Calculated properties

At the r2SCAN+rVV10 level, boron at the tellurium position (BTe) in zinc-blende ZnTe shows a Bader charge on B for defect charge state q = -2 of -0.62 e and a Bader charge on B for defect charge state q = -3 of -0.62 e.